First-principles data

ordered Cd0.875Hg0.125S (space group Cm) / DFT-PBEsol / mean distance from the S site to its 4 nearest neighbours 2.529 Å
SnSi6C7 (space group R3m), uniaxially strained by +3% along [11-20], zero transverse strain / DFT-PBE / hole mass (harmonic mean over directions) 0.609 m_e / energy relative to the unstrained cell 12.62 meV/atom / uniaxial stress, positive in tension 11.69 GPa
Fe3CoB4 (space group Imm2), +1% uniaxial strain along [100] / DFT-PBEsol / net magnetic moment 0.53 μB per atom
ZnPdPtCo (space group Pmm2), under biaxial strain of +2% in the (100) plane, other dimensions fixed / DFT-PBE / density of states at the Fermi level 0.871 states/eV per atom / mean Fermi velocity 2.839 10⁵ m/s / spin polarisation near the Fermi level -69.89 % / largest spin moment on one atom 2.027 μB / energy relative to the unstrained cell 12.90 meV/atom / mean in-plane stress, positive in tension 6.966 GPa
Mo2W2S7Se, 2D sheet / DFT-PBEsol (remark: doubtful) / electron affinity 4.01 eV
ottemannite Sn2S3 (space group Pnma) / DFT-HSE06 / calculated band gap 1.09 eV [experimental value: band gap 1.09 eV]
Hf2BaSrO6 (space group P4/mmm), +1.6% (110) biaxial strain / DFT-PBE / energy relative to the unstrained cell 6.856 meV/atom / mean in-plane stress, positive in tension 4.817 GPa
SnIn2NiO6 (space group P-6m2) / DFT-r2SCAN / density of states within about 0.2 eV of the Fermi level 0.131 states/eV per atom
Sn3GeO8 (space group C2/m), +3% biaxial strain in the (001) plane / DFT-PBEsol / longest distance from Ge to its first shell of neighbours 1.957 Å / strain normal to the (001) plane -3.656 %
AlGa7N2Sb6 (space group R3m) / DFT-r2SCAN / density of states within about 0.4 eV of the Fermi level 0.129 states/eV per atom
Hf2LaKO6 (space group I-42m), uniaxially strained by +3% along [001] / MACE-MPA-0+D3(BJ) (machine-learned potential) / volume 13.7 Å³ per atom
Mg3Al (space group Pm-3m) / DFT-PBE / density of states within about 0.2 eV of the Fermi level 0.405 states/eV per atom / mean Fermi velocity 10.07 10⁵ m/s / shear modulus (Hill average) 24.58 GPa / Young's modulus (Hill average) 62.53 GPa / elastic constant C11 72.45 GPa / elastic constant C12 32.35 GPa
Al2YScO6 (space group P4/mmm) / optB88-vdW / hole mass (harmonic mean over directions) 0.709 m_e
ordered W0.75Mo0.25Te2 (space group Imm2) / DFT-PBE (remark: doubtful) / mean electron effective mass 0.45 electron masses
tungsten triselenide (space group Pm-3m) / DFT-PBEsol / volume 29.2 Å³ per atom
ordered Si0.5Ge0.25Sn0.25 (space group Pmm2), shear strain of +3% between the [100] and [001] directions / DFT-PBEsol (remark: without LO-TO splitting) / highest zone-center phonon frequency 448 cm⁻¹